* (101) face of alpha-cristobalite SiO$_2$ carrying 4.9 hydroxyls per square nanometre as single silanols, C atom (in C6H18Cl2GeSbSi2; bonded to 3 H and Si; one of 6 alike) of the adsorbed product of the step O-GeCl3* + Sb(SiMe3)3 → O-GeCl2(Sb(SiMe3)2)* + SiMe3Cl (earlier: GeCl4 binds at O-H and loses Cl as HCl), areal coverage of 0.61 per square nanometer: PBEsol ΔSCF on r2SCAN+rVV10 geometries (remark: not checked against measurements; the product may have lower forms; less sure, as electrons probably drifted into a level that the hole pulls down) core-level C 1s binding-energy shift (relative to C bonded to 3 H and Si in gaseous Sb(SiMe3)3) 0.17 eV
* hydroxylated monoclinic HfO2(-111), with 2.3 terminal OH and 2.3 bridging OH per nm², C atom (bonded to 3 H and N; one of 3 alike) of intact adsorbed Hf(NEtMe)4, coverage 0.76 per nm²: PBEsol ΔSCF on r2SCAN+rVV10 geometries (remark: not checked against measurements) carbon 1s core-electron binding-energy shift relative to C bonded to 3 H and N in gaseous Hf(NEtMe)4, averaged over 4 such atoms -0.54 eV
* clean Cu(100) surface, C atom (in C2H6N; bonded to 3 H and N; one of 2 alike) of the adsorbed product of the step Ti(NMe2)4 → Ti(NMe2)3* + NMe2*, areal coverage of 0.99 per square nanometer: PBEsol ΔSCF on r2SCAN+rVV10 geometries (remark: not checked against measurements; the product may have lower forms) core-level C 1s binding-energy shift (relative to C bonded to 3 H and N in gaseous Ti(NMe2)4, a mean over 8 such atoms, after adding the adsorbate-free surface's work function) -0.96 eV
* NH$_2$/NH-terminated β-Si$_3$N$_4$(0001) with 6.0 NH$_2$ nm⁻² and 6.0 NH nm⁻², C atom (in a molecule with no bond to the surface; bonded to 2 H, N and C; one of 8 alike) of intact adsorbed Hf(NEt2)4, areal coverage of 0.67 per square nanometer: PBEsol ΔSCF on r2SCAN+rVV10 geometries (remark: not checked against measurements) core-level C 1s binding-energy shift (relative to C bonded to 2 H, N and C in gaseous Hf(NEt2)4, a mean over 8 such atoms) -1.00 eV